DFT results

BaSr₂ZnSi₂O₈ (P3̄m1) by MACE-MPA-0 (machine-learned potential) → elastic constant C44 40.54 GPa, Poisson's ratio (Hill average) 0.304, longitudinal speed of sound in a polycrystal 5.809 km/s, transverse speed of sound in a polycrystal 3.083 km/s, elastic Debye temperature 428.8 K
V3Re (Fm-3m) by PBEsol → elastic constant C44 52.58 GPa, Poisson's ratio (Hill average) 0.373, longitudinal speed of sound in a polycrystal 5.737 km/s, transverse speed of sound in a polycrystal 2.582 km/s, elastic Debye temperature 366.8 K